| Compound | System | Theory | Remark | Stable charge with the Fermi level at the VBM of 4H-SiC [e] | Stable charge with the Fermi level at the CBM of 4H-SiC [e] |
|---|---|---|---|---|---|
| Si-site P complexed with H in the vicinity of the interface between SiO2 and basal-plane 4H-SiC | 0.8 Å deep in 4H-SiC, interface 1, Si-face (0001) 4H-SiC/SiO2 | HISS | one site in one model; shallow levels aren't counted; its depth differs with its charge | 2 | 0.00 |